First-principles data

| Compound | Symmetry | System | Method | Remark | Result |
|---|---|---|---|---|---|
| stannite CZGeSe | No. 121 | Ge_Zn defect | r2SCAN with HSE06 band edges | further charges may be stable | zero-phonon line for hole capture in charge state 0 0.43 eV; relaxation energy for hole capture in charge state 0 0.19 eV; avg. phonon energy (h⁺ capture at q = 0) 20 meV; Huang–Rhys factor S (lower bound, hole capture, q = 0) 9.4; classical hole capture barrier (q = 0) 0.08 eV; free-to-bound emission peak (radiative hole capture, initial q = 0) 0.24 eV |
| monoclinic hafnium(IV) oxide | - | Ba_Hf–F_O complex | PBE0 | - | (3-/1-) charge transition level above the VBM 6.00 eV |